Computed values

Formula; Symmetry; Case; Method; Remark; Result
scheelite-type NaO4I; -; (001) facet, 8.8 Å thick; PBE0@PBE; -; electron affinity 4.8 eV
GaAl5N6; Cm, #8; neutral Al self-interstitial (Al_i), 36-atom simulation cell, with respect to the elemental phases; PW91; doubtful: it includes the strain energy of another functional's geometry; formation energy 8.3 eV